## HfVAl6 (P4/mmm)
PET-MAD-S 1.6 (machine-learned potential) results
heat of formation: -0.4 eV atom⁻¹

## MgZn3Se4 (Pm)
r2SCAN results
electron band mass: 0.15 m_0